Computed values

Experimentally, HgS (P3221) has a formation enthalpy of -58.2 kJ/mol (298 K, red form). When cinnabar (HgS) (space group P3221) is calculated with HSE06+D3(BJ) (remark: doubtful: it includes the strain energy of another functional's geometry), the E_f is -0.30 eV per atom. We ran DFT (LDA) on Cs2V2Br5Cl (space group Amm2) (remark: not the ground state; doubtful: it includes the strain energy of another functional's geometry) and found that its E_f is -1.59 eV per atom.